Simulation summary

1. orthorhombic BeSiO3 (No. 39), gap: G0W0, wavelength: 160, thickness: 500: r2SCAN with independent particles and G0W0's gap, at 160 nm refractive index at 160 nm (for photon energies below the direct gap) 1.63, birefringence at 160 nm (if below the direct band gap) 0.009